formula, symmetry, system, theory, remark, result, observed
Ru-Co-Al compound Ru2Co3Al5, P4/mmm, "neutral Co vacancy (14-fold site), pure-element reservoirs, 40-atom supercell", PBEsol, -, E_form 1.47 eV, -
chalcopyrite AgInTe2, -, -, r²SCAN, -, length of lattice vector a 6.515 angstrom; cell parameter along the c axis 12.84 angstrom, "a = 6.43, c = 12.59 Å (chalcopyrite)"
Ca-Pd-Ag compound Ca2Pd2Ag, C2/m, "Cd replacing Ag, substitution level 1/6", HSE06, -, electronic DOS in a window of about ±0.4 eV centered on the Fermi energy 0.291 states/eV per atom, -
delafossite CuLaO2, -, -, r²SCAN, -, median photon energy hν for optical transitions 6.770 eV, -
Pd-Ag-Zn compound Pd8AgZn2, C2/m, "(100) facet, film thickness 13.1 Å", r²SCAN, -, average nearest-neighbor distance ⟨d_NN⟩ 2.611 angstrom; film thickness t from the outermost nuclear positions 11.95 angstrom; minimum interatomic distance 2.496 angstrom, -
Rh-Co-Cu-Al compound RhCoCuAl3, C2, "Ni replacing Rh, substitution level 1/4", HSE06, -, electronic DOS in a window of about ±0.4 eV centered on the Fermi energy 0.297 states/eV per atom, -
La3Ni3Ge2 (lanthanum nickel germanide), -, "(001) thin film, thickness: approx. 8 Å, indexing: ordered cell", BLYP, -, electronic DOS in a window of about ±0.2 eV centered on the Fermi energy 0.966 states/eV per atom, -
Ga7Te10 (gallium telluride), R32, -, HSE06, -, calculated max. energy gap near E_F 1.615 eV; calculated E_LUMO − E_HOMO 1.615 eV, -
V2MoCr, Fm-3m, "(110) surface, 10.5 Å film", LDA, -, electronic DOS in a window of about ±0.2 eV centered on the Fermi energy 1.030 states/eV per atom, -
Ca-Ru-Ga compound CaRu2Ga3, Cmcm, -, PBEsol, -, electronic DOS in a window of about ±0.4 eV centered on the Fermi energy 0.580 states/eV per atom, -
TiFeNiAl, F-43m, "neutral Ti vacancy, 32-atom cell", PBEsol, -, electronic DOS in a window of about ±0.4 eV centered on the Fermi energy 0.696 states/eV per atom; degree of spin polarisation around E_F 2.95 %; total spin moment m_s of the cell 1.293 μ_B; largest on-site spin moment 0.225 μ_B, -
Ba2CaUO6 (barium calcium uranium oxide), P21/c, "(010) facet, film thickness 9.1 Å", HSE06, -, ionization potential 5.59 eV, -
ordered Ga0.75Al0.25As, Amm2, -, PBEsol, -, calculated band-gap energy 0.63 eV, "Ga0.75Al0.25As (alloy, F-43m): band gap 1.81 eV (film, 300 K, direct, reflectivity)"
SnPtGe, F-43m, "neutral Ge-on-Sn antisite, 24-atom cell", r²SCAN, -, mean outward displacement of first-shell atoms from the defect site -0.095 angstrom; displacement d_max of the most displaced host atom 0.095 angstrom, -
Zr-Au-Al compound Zr3Au2Al, I41/amd, "neutral antisite Al on the Au sublattice, pure-element reservoirs, 48-atom supercell", MS-PBEl, doubtful: it includes the strain energy of another functional's geometry, E_form 0.20 eV, -
O2Si, Cmc21, -, HSE06, -, E_f -2.93 eV per atom, "O2Si (α-quartz): formation enthalpy -910.7 kJ/mol (298 K, assessed for consistency with phase equilibria)"
HfTi3Ga2Si4, Cm, -, BEEF-vdW, -, calculated band-gap energy 0.00 eV, -
LaIr2GeSi, I4mm, "(100) surface, 4.1 Å film", r2SCAN+SOC, -, electronic DOS in a window of about ±0.2 eV centered on the Fermi energy 0.519 states/eV per atom, -
Hf-Zn-Ga compound Hf2Zn2Ga, Cmmm, "(110) facet, film thickness 8.0 Å", r²SCAN, -, γ_surf 2.13 J/m^2, -
ScZrZn2, Cmcm, -, r²SCAN, -, length of lattice vector a 6.677 angstrom; lattice parameter b 9.397 angstrom; cell parameter along the c axis 4.688 angstrom; density 6.028 g/cm^3; average nearest-neighbor distance ⟨d_NN⟩ 2.864 angstrom; minimum interatomic distance 2.864 angstrom, -
GaAlSe3 (gallium aluminum selenide), -, "Sn replacing Ga in a sheet, substitution level 1/6", rev-vdW-DF2, -, total spin moment m_s of the cell 1 μ_B; largest on-site spin moment 0.159 μ_B, -
Ni-Ag-Cu compound NiAgCu2, R3m, -, r2SCAN+rVV10, -, electronic DOS in a window of about ±0.2 eV centered on the Fermi energy 0.493 states/eV per atom; mean Fermi speed 5.910 10⁵ m/s; degree of spin polarisation around E_F -30.29 %, -
Sr-Pt-Zn-Ga compound Sr2PtZn3Ga4, P-4m2, -, BEEF-vdW, -, electronic DOS in a window of about ±0.4 eV centered on the Fermi energy 0.446 states/eV per atom, -
Mg-La-Zn-In compound MgLa2Zn3In4, P-4m2, "neutral In vacancy (site 1 of 3), 30-site supercell", HISS, -, electronic DOS in a window of about ±0.4 eV centered on the Fermi energy 0.299 states/eV per atom, -
Fe-Pt-Pd-Ni compound Fe6PtPdNi2, P4mm, "(110) facet, film thickness 5.6 Å", AM05, -, WF 4.35 eV, -
CaNbO7Si2, C2, "neutral H interstitial, pure-element reservoirs, 33-atom supercell", MACE-MPA-0 (machine-learned potential), -, E_form 0.83 eV, -
Pt5SSe8Te, P3m1, -, SCAN+rVV10, -, electronic DOS in a window of about ±0.4 eV centered on the Fermi energy 0.237 states/eV per atom, -
CaGe3Rh6Sb, P-6m2, "neutral Rh vacancy (11-fold site), 33-site supercell", r2SCAN+D3(BJ)-ATM+SOC, -, electronic DOS in a window of about ±0.4 eV centered on the Fermi energy 0.389 states/eV per atom, -
Fe5Si (iron silicide), P4/mmm, "(101) facet, film thickness 10.6 Å", mBEEF, -, net spin moment 2.12 μB/atom, -
Al2Ga2InN6Y, C2, -, PBEsol, -, density 5.277 g/cm^3; average nearest-neighbor distance ⟨d_NN⟩ 1.976 angstrom; length of lattice vector a 4.621 angstrom; lattice parameter b 14.18 angstrom; cell parameter along the c axis 4.621 angstrom; angle between the a and c axes of the conventional cell 90.01 degrees, -
Ca-Mg compound Ca4Mg, P-421c, "(110) facet, film thickness 9.9 Å", HSE06, -, WF 2.67 eV, -
CCr2LaSi2, P4/mmm, "Mn replacing Cr, substitution level 1/8", PBEsol, doubtful, substitutional energy -0.13 eV, -